SnO2 (P4_2/mnm, No. 136), (101) surface, rutile-type structure, 15.9 Å slab, relaxed in the 1×1 cell, cut between atomic planes 1.03 Å apart, with O outermost on both sides by r2SCAN (remark: may be a surface state) => energy to raise an electron from the highest filled state to the vacuum level 7.50 eV